Calculated properties

diffusion of the pair of substitutional S and a vacancy on Ti sites along the (011) twin boundary in C54 TiSi2, with a the shortest axis and c the longest / RPBE (remark: not checked against measurements; a path might leave an antisite behind) / migration barrier (along [100]) 3.39 eV / migration barrier (along [01-1]) 2.64 eV
P solute at the Σ5 (310)[001] STGB in bcc W, interstitial, 6.3 solute atoms/nm² / r²SCAN + Landauer transport (remark: this method missed its lab check on pure metals' clean boundaries; the solute changed the boundary's structure; may not be converged) / specific resistance added to the clean boundary's 0.46 fΩ m² / specific resistance 1.60 fΩ m² / mean electron reflection probability 58.1 % / Landauer conductance per area 0.3642 ×10¹⁵ S/m²
outward diffusion of C at the Ni-terminated δ-Ni2Si(100) surface, axes b < a < c, 1.9 C atoms/nm², from its most stable site 2.15 to 4.3 Å deep to that up to 2.15 Å deep / rev-vdW-DF2 (remark: not checked against measurements; the saddle leads to a state with a displaced host atom) / overall barrier (without zero-point energy) 0.74 eV / zero-point correction to the barrier -0.04 eV / rate prefactor (300 °C) 9.1e+12 s⁻¹
Ge–O bond cleavage in Ge(OH)₃-OSiH₃ (a cluster model of SiGe oxide) by H₃PO₄ in aqueous solution, microsolvated by 4 extra waters, 1 mol/L etchant, associative route / ωB97M-V/SMD//B3LYP-D4 (remark: this method missed its lab check; the change with temperature is unreliable) / Gibbs energy barrier at 80 °C (largest rise from the reactants or any minimum reached first) 62.0 kJ/mol / log10 of the Eyring rate per bond in s⁻¹ (80 °C, 1 mol/L of etchant) 3.7 / Gibbs energy barrier at 160 °C (largest rise from the reactants or any minimum reached first) 80.6 kJ/mol / log10 of the Eyring rate per bond in s⁻¹ (160 °C, 1 mol/L of etchant) 3.2
InAs (F-43m), under a constant hydrostatic pressure of 8 GPa, in tension along [100], other stresses relaxed, stress and strain counted from the hydrostatic state / RPBE / true tensile stress (at 15% tensile strain) 8.79 GPa / true tensile stress (at 17.5% tensile strain) 10.4 GPa
zinc-blende InP (F-43m), C on P's site next to C on P's site, charge +2, Cs symmetry, local vibrational mode: the 2nd highest of 5, in a phonon gap / RPBE at r²SCAN's lattice (remark: its lab check passed, but had no case like this) / harmonic wavenumber (64-site cell, one k-point) 257 cm-1
CH₃_ad on the Si termination of tetragonal MoSi₂(112) already bearing Mo adatoms at an areal density of 19.4 nm⁻², 1.24 nm² surface supercell / rev-vdW-DF2 (remark: this method missed its lab check on clean surfaces; the surface itself rearranges; the layer rearranges into a lower form than its reference) / adsorption energy (negative if bound) -3.08 eV / change in adsorption energy from the clean surface (positive if weaker) -0.24 eV
amorphous Ga-Zn-O with Ga:Zn = 1:2, O atom (bonded to 1 Ga and 2 Zn; 3.18 Å from the defect) at interstitial H (charge +1; as a hydroxyl; nearest metals Zn at 2.3 Å, Zn at 2.5 Å, Ga at 2.6 Å, Zn at 2.8 Å and Zn at 2.9 Å) / LAK on r²SCAN geometries (remark: such values missed their lab check; a learned potential made the glass) / quadrupole coupling C_Q of ¹⁷O 4.48 MHz
hydroxylated m-HfO₂(001) at a bridging OH coverage of 7.6 nm⁻², surface Hf atom (bonded to 6 O, and to N of the adsorbate; 1.2 Å below the adsorbate-free surface's top heavy atom) beside intact adsorbed NF3, coverage 0.95 × 10¹⁴ cm⁻² / PBEsol ΔSCF on r²SCAN+rVV10 geometries (remark: its lab check passed, but had no case like this; at best metastable, as a reacted form is lower; less sure for a transition metal in a compound) / core-level Hf 4f7/2 binding-energy shift (relative to the substrate's own line) 0.04 eV
H_i defect in amorphous In-W oxide, cation ratio In:W = 14:1, structure 3, 156 atoms per cell / HSE06 + transition-state theory with r²SCAN prefactors (remark: a learned potential made the glass; the activation energy is too high, to judge by measurements on In-Ga-Zn oxides) / log10 of the defect's diffusivity in cm²/s (charge +1, at 100 °C) -19.0 / log10 of the defect's diffusivity in cm²/s (charge +1, at 200 °C) -15.4 / log10 of the defect's diffusivity in cm²/s (charge +1, at 300 °C) -13.1 / log10 of the defect's diffusivity in cm²/s (charge +1, at 400 °C) -11.4
amorphous Ga-Zn-O with Ga:Zn = 1:1, O atom (bonded to 2 Ga and 2 Zn; to 2 Ga and 1 Zn without the defect; 2.66 Å from the defect) at an O vacancy holding two H (charge 0; as two H on metals; the missing O was bonded to 2 Ga and 1 Zn; nearest metals Ga at 1.8 Å, Ga at 2.1 Å, Zn at 2.1 Å, Ga at 3.5 Å and Zn at 3.7 Å) / r2SCAN (remark: not checked against measurements; a learned potential made the glass; with the core hole its sign may differ) / initial-state O 1s binding-energy shift (relative to its element's mean in the defect-free film) 0.20 eV / initial-state O 1s binding-energy shift (relative to the same atom without the defect) -0.04 eV
aqueous conversion of [Y(HSO4)(H2O)8]²⁺ (tricapped trigonal prismatic, singlet, ligand bound by 1 sulfuryl O, protonated at sulfuryl O) to [Y(HSO4)(H2O)7]²⁺ (dodecahedral, singlet, ligand bound by 1 sulfuryl O, protonated at sulfuryl O), balanced by liquid water; ligand, in any protonation state: sulfate / LC-ωPBE-D3(BJ)/SMD//B3LYP-D4 with no outer waters (remark: not checked against measurements) / standard Gibbs energy change at 25 °C -21.2 kJ/mol